Computed values

Formula	Symmetry	lab value	Method	Remark	Energy of formation [eV/atom]
Sn₆Si₅C	Cm	-	MS-PBEl	doubtful: it includes the strain energy of another functional's geometry	0.36
VCr3Fe5	Imm2	-	PBEsol	-	0.04
SnS₂	Fd3̄m	SnS2 (P-3m1): formation enthalpy = -167 kJ/mol (298 K)	HSE06	-	-0.41
Cu₄NaSe₄	P3̄m1	-	AM05	doubtful: it includes the strain energy of another functional's geometry	-0.27
WNb₂HfN₄	P6̄m2	-	PET-OMat-S (machine-learned potential)	-	-0.98
Hf₂ZrSeS₅	Cm	-	SevenNet-0+D3(BJ) (machine-learned potential)	-	-1.61
TiV5Pt2	P-4m2	-	r2SCAN+rVV10	-	-0.53
FeReP	Pnma	-	PBEsol	-	-0.53
In₂Rh	Fm3̄m	-	PET-MAD-S 1.6 (machine-learned potential)	-	-0.41
Pd₈W	I4/mmm	-	r2SCAN	-	-0.11
SnPb₂Mg₂S₅	R3m	-	r2SCAN	-	-0.97
Pd₅YMgAsP	P4mm	-	WC	-	-0.81